First-principles data

- yttrium diboride (YB2), (11-20)-oriented slab, ~12 Å thick, outermost Y replaced by Hf: r²SCAN E_vac − E_F 4.13 eV
- tetragonal Ni1 P4 Pb3(100) slab (I-42m, No. 121), 11.9-Å-thick slab: GGA-PBE E_vac − E_F 4.24 eV
- rhombohedral C1 Hf2 N1(11-20) slab (R-3m, No. 166), 8.1-Å-thick slab: r²SCAN E_vac − E_F 3.17 eV
- tetragonal Cu1 O2 Sn1 (P4mm, No. 99), ultrathin sheet, N = 2 layers: DFT-LDA (remark: doubtful) E_vac − E_F 5.47 eV
- platinum diselenide (PtSe2), P-for-Se substitution in a sheet, on 1 of 24 sublattice sites: GGA-PBEsol E_vac − E_F 5.23 eV
- iron selenide (FeSe), As-for-Se substitution in a sheet, As doping level: 5.56%: GGA-PBE (remark: doubtful) E_vac − E_F 4.40 eV
- orthorhombic Ge1 Ni2 Si1(110) slab (Pmm2, No. 25), 6.8-Å-thick slab: DFT-LDA E_vac − E_F 4.84 eV
- monoclinic H1 Ta1 V1(010) slab (Cm, No. 8), 6.4-Å-thick slab: WC E_vac − E_F 3.27 eV
- monoclinic Hf1 Si2 Zr1(100) slab (P2_1/m, No. 11), 5.3-Å-thick slab: vdW-DF E_vac − E_F 3.59 eV
- lead (Pb), (0001)-oriented slab, ~15 Å thick, outermost Pb replaced by Sn: PW91 E_vac − E_F 4.05 eV
- Ga2AlNAs2 (I-4m2), (100) surface, 5.7 Å film: rev-vdW-DF2 E_vac − E_F 4.84 eV
- YbSi (Cmcm), (001) surface, 7.7 Å film: r²SCAN+rVV10 E_vac − E_F 3.65 eV
- monoclinic Co3 Ni1 O6 Pd2(100) slab (C2/m, No. 12), 7.1-Å-thick slab: GGA-PBE E_vac − E_F 4.94 eV
- rhombohedral C1 O1 Ti2(11-20) slab (R-3m, No. 166), 4.5-Å-thick slab: GGA-PBEsol E_vac − E_F 3.46 eV
- SnSb, (100) film, about 9 Å thick: GGA-PBE E_vac − E_F 4.28 eV
- Bi1 Sb3 Se1 Te5, neutral vacancy on the Sb sublattice (site 2 of 3) in a sheet, 20-atom simulation cell: DFT-LDA (remark: doubtful) E_vac − E_F 5.30 eV
- trigonal C1 Ga2 O1(11-20) slab (P3m1, No. 156), 5.0-Å-thick slab: PW91 (remark: doubtful) E_vac − E_F 4.85 eV
- cubic Al12 Nb1(001) slab (Im-3, No. 204), 7.6-Å-thick slab: optB88-vdW E_vac − E_F 4.43 eV
- monoclinic N5 Ti3 Zr2(001) slab (C2/m, No. 12), 9.8-Å-thick slab: GGA-PBE E_vac − E_F 2.09 eV
- rhombohedral In1 S1 Sb1 Te2 (R3m, No. 160), ultrathin sheet, N = 2 layers: r²SCAN+rVV10 (remark: doubtful) E_vac − E_F 5.74 eV
- Mn1 Pt3, (111)-oriented slab, ~9 Å thick, outermost Mn replaced by Mo: GGA-PBE E_vac − E_F 5.40 eV
- monoclinic S1 Se3 Sn1 Ti1 (Cm, No. 8), ultrathin sheet, N = 3 layers: PBE+D3(BJ) (remark: doubtful) E_vac − E_F 5.67 eV
- tetragonal Nb1 Se8 Ta1(110) slab (P422, No. 89), 16.7-Å-thick slab: r²SCAN+D3(BJ)-ATM E_vac − E_F 4.07 eV
- hexagonal Li5 Mg1(10-10) slab (P-62m, No. 189), 18.3-Å-thick slab: GGA-PBE E_vac − E_F 2.92 eV
- GeSb2Te4, neutral Sb vacancy (site 2 of 2) in a sheet, 28-atom cell: GGA-PBEsol E_vac − E_F 5.22 eV
- diiridium phosphide (Ir2P), (111)-oriented slab, ~10 Å thick, outermost Ir replaced by Ru: revPBE E_vac − E_F 4.42 eV
- monoclinic Ni1 P2 Se6 Sn1 (C2, No. 5), ultrathin sheet, layer count 1: GGA-PBEsol (remark: doubtful) E_vac − E_F 4.96 eV
- Ta2N (I41/amd), (110) surface, 6.2 Å film: optB86b-vdW E_vac − E_F 3.92 eV
- cubic indium bismuthide (InBi) (F-43m, No. 216), (110) facet, 7.1-Å-thick slab: GGA-PBEsol E_vac − E_F 4.19 eV
- monoclinic Mo1 Si4 W1(100) slab (C2/m, No. 12), 3.9-Å-thick slab: GGA-PBE E_vac − E_F 4.47 eV
- tetrataenite (NiFe), (110) facet, 10.7-Å-thick slab: GGA-PBEsol E_vac − E_F 4.38 eV
- SrNi2Ge2 (I4/mmm), (100) surface, 4.2 Å film: GGA-PBEsol E_vac − E_F 3.71 eV